CdPb4S3Se2 (I4/mmm) by PET-OMAD-S (machine-learned potential) → mean atomic volume 26 Å^3/atom
Mo₃Si₄C₇ (No. 160), at 5 GPa by DFT (PBEsol) → mean atomic volume 11 Å^3/atom
HfFeCd₄ (No. 216) by mBEEF (remark: not the ground state) → mean atomic volume 20 Å^3/atom
Na₄ZnAs₂ (No. 166) by SOGGA → mean atomic volume 26 Å^3/atom